Computed values

Task: estimate the DFT (PBEsol) result for a film with its surfaces parallel to the (0001) planes of Mo₂Ti₃ (thickness ≈ 9 Å, indexed as {111} in the underlying cubic cell, V substituted for the outermost Ti).
Answer: magnetic moment per atom 0.2 μB per atom

Q: What does DFT (PBEsol) give for CoPd4Ni4 in I4/mmm?
A: The magnetic moment per atom is 0.7 μB per atom.

Task: estimate the PBEsol+SOC result for Mn3Ge in R-3m.
Answer: magnetic moment per atom 1.8 μB per atom
In the lab, Mn3Ge (D0_22, I4/mmm) shows a saturation moment per atom of 0.23 μB (298 K, composition Mn3.4Ge).

Task: estimate the DFT-LDA result for Ni₂PdPtFe₂(101) in P4/mmm (10.2 Å thick).
Answer: magnetic moment per atom 1.3 μB per atom

Task: estimate the r2SCAN meta-GGA result for a film with its surfaces parallel to the (100) planes of Ni₅Pt₄ (thickness ≈ 8 Å, indexed as {110} in the underlying cubic cell, Fe substituted for the outermost Ni).
Answer: magnetic moment per atom 1.2 μB per atom

Q: What does r2SCAN meta-GGA give for FePtNi in C2?
A: The magnetic moment per atom is 1.4 μB per atom.

Q: What does DFT (PBEsol) give for ErLiS₂(112̄0) in R3̄m (3.9 Å thick)?
A: The magnetic moment per atom is 0.8 μB per atom.

Q: What does BEEF-vdW give for the (11-20) surface of CoNi in P-6m2 (7.3 Å film)?
A: The magnetic moment per atom is 1.2 μB per atom.

Task: estimate the PBEsol+SOC result for CoLa₂SrBaTe₂O₁₂ in R3.
Answer: magnetic moment per atom 0.2 μB per atom

Q: What does rVV10 give for VNbMo₂Se₈ in Pmm2?
A: The magnetic moment per atom is 0.1 μB per atom.

Q: What does r2SCAN meta-GGA give for Ni₃Co₄(110) in Immm (10.0 Å thick)?
A: The magnetic moment per atom is 1.4 μB per atom.

Q: What does DFT (PBEsol) give for FeCrRe₈Si₆ in I4̄2m?
A: The magnetic moment per atom is 0.1 μB per atom.

Q: What does optB88-vdW give for Ga₂Co₂Sr(100) in P4/nmm (6.2 Å thick)?
A: The magnetic moment per atom is 0.2 μB per atom.

Q: What does DFT-LDA give for Co₄Ru₄Si₃Ge in Pm?
A: The magnetic moment per atom is 0.1 μB per atom.

Q: What does mBEEF give for PtMn₃ in Pm3̄m?
A: The magnetic moment per atom is 2.1 μB per atom.

Task: estimate the HSE06 hybrid DFT result for Au₆Pd₂Cr(001) in C2/m (12.1 Å thick) (remark: not the ground state).
Answer: magnetic moment per atom 0.5 μB per atom